First-principles data

formula	case	method	remark	result
a-InGaZnO4	O atom (bonded to 3 In and 1 Ga at 1.91 to 2.40 Å), undefected host, quenched structure no. 8	r²SCAN	such values missed their lab check; a learned potential made the glass	NQCC C_Q for ¹⁷O 3.92 MHz; EFG tensor asymmetry 0.86
molybdenum (110) surface with half a monolayer of oxygen adsorbed in three-fold hollows in a (2×1) pattern	reaction TiCl4 → TiCl3* + Cl* (dissociative adsorption), 1.12 nm² supercell	r²SCAN+rVV10	the saddle covers only a later part of the step	R(Ti-Cl) in the transition-state geometry, bond broken 3.09 Å; lower bound on the imaginary vibrational wavenumber of the transition state 25 cm^-1
(111)-oriented bixbyite In2O3 with a bare surface	surface In atom (bonded to 5 O, and to O of the adsorbate; 0.9 Å below the adsorbate-free surface's top heavy atom; one of 2 alike) beside reacted acetylacetone (enol) (split into C5H7O2 (on In) and H (on O)), surface concentration Γ = 0.56 nm⁻²	r²SCAN+rVV10	other products may be lower	length of the shortest indium–oxygen bond 2.13 Å; longest In–O bond length 2.31 Å; In–O bond length to the adsorbate 2.20 Å
a-InGaZnO (In:Ga:Zn = 5:1:6)	O atom (bonded to 2 In and 1 Zn; 3.73 Å from the defect) at interstitial H (charge -1; as a hydroxyl; nearest metals In at 2.5 Å, In at 2.6 Å, Zn at 2.6 Å, Zn at 2.7 Å and In at 2.9 Å)	HSE06 on r²SCAN geometries	such values missed their lab check; a learned potential made the glass; it may ionize in a larger cell; metals trap two of the electrons, and in HSE06 such forms are almost never as stable as charge +1; includes a lasting rearrangement of the glass	NQCC C_Q for ¹⁷O 3.61 MHz
gaseous InH(NH2)⁻	singlet, anion of: amidohydridoindium	ωB97X-D3(BJ)	a structure keeps a stray imaginary mode	In(center)–H(ligand) distance 1.896 Å; distance between In and N 2.135 Å; H-In-N bond angle 92 degrees
gas-phase reaction HfCpCl3 + Si(NH2)4 → Hf(NHSi(NH2)3)Cl3 + CpH	second reactant: a molecular model of an amino group; surface modeled: silicon nitride	transition-state theory with Eckart tunneling on PBE0-D3(BJ)//ωB97X-D3(BJ)	not checked against measurements; the pair has a much lower bound form, so the molecule may stay on the site instead; another of the model's groups binds in the highest saddle, which may lie too low	log10 k at 100 °C (high-pressure limit, k in cm³ molecule⁻¹ s⁻¹) -22.2; log10 k at 200 °C (high-pressure limit, k in cm³ molecule⁻¹ s⁻¹) -21.0; log10 k at 300 °C (high-pressure limit, k in cm³ molecule⁻¹ s⁻¹) -20.2; log10 k at 400 °C (high-pressure limit, k in cm³ molecule⁻¹ s⁻¹) -19.6
Al(C2H5)3Cl* + Ta(CH3)3Cl* → Ta(C2H5)(CH3)3Cl* + Al(C2H5)2Cl* on Al3Ta(110) (Al termination)	-	rev-vdW-DF2	this method missed its lab check; the barrier may be too low, as DFT didn't follow the whole path; a much lower path may exist; an earlier saddle may be higher	activation energy relative to the separately adsorbed reactants 1.89 eV
antipolar orthorhombic Hf0.5Zr0.5O2 (space group Pbca) in which lanthanum and scandium substitute for 3.12% and 3.12% of the cations, respectively, and 1.56% of the oxygen sites are left empty to compensate	stress-free, Hf15Zr15LaScO63 SQS supercell, one configuration	GGA-PBEsol	not checked against measurements	shortest pseudocubic lattice parameter 5.014 Å; bpc (apc ≤ bpc ≤ cpc) 5.083 Å; largest of the three pseudocubic cell lengths 5.242 Å